When Al0.75Sc0.25N, layered hexagonal, buckling suppressed by constraint, Hf dopant on 6.25% and compensating V_cation on 2.08% of cation sites (pinned to the wurtzite polymorph's (0001) surface mesh, biaxial in-plane strain of -1%, cation disorder from a single Al32Sc12Hf3N48 SQS) is calculated with HSE06 on r2SCAN+rVV10 geometries (remark: not checked against measurements), the valence band maximum relative to that of the wurtzite film, aligned at the anions is 0.65 eV and the energy of the lowest unoccupied state measured from the wurtzite film's, with the anions as the common reference is -0.29 eV.
We ran HSE06 on r2SCAN+rVV10 geometries on layered hexagonal phase of GaN containing calcium at 16.7% and zirconium at 16.7% of the cation sites, constrained to stay flat (pinned to the wurtzite polymorph's (0001) surface mesh, biaxial in-plane strain of -2%, cation disorder from a single Ga32Ca8Zr8N48 SQS) (remark: not checked against measurements) and found that its valence band maximum relative to that of the wurtzite film, aligned at the anions is -0.13 eV and its energy of the lowest unoccupied state measured from the wurtzite film's, with the anions as the common reference is -0.04 eV.
We ran HSE06 on r2SCAN+rVV10 geometries on AlN, layered hexagonal, buckling suppressed by constraint, Si dopant on 6.25% and compensating V_cation on 2.08% of cation sites (pinned to the wurtzite polymorph's (0001) surface mesh, biaxial in-plane strain of -1%, cation disorder from a single Al44Si3N48 SQS) (remark: not checked against measurements) and found that its valence band maximum relative to that of the wurtzite film, aligned at the anions is 0.07 eV and its energy of the lowest unoccupied state measured from the wurtzite film's, with the anions as the common reference is 0.66 eV.